| formula | case | theory | remark | 295 K ordinary Hall coeff. (low field, − for electrons, + for holes) [×10⁻¹⁰ m³/C] |
|---|---|---|---|---|
| Ni2Lu Laves phase | structure optimized with r2SCAN | PBEsol + Boltzmann transport with a constant mean free path | the same calculation in r2SCAN missed its lab check | 1.06 |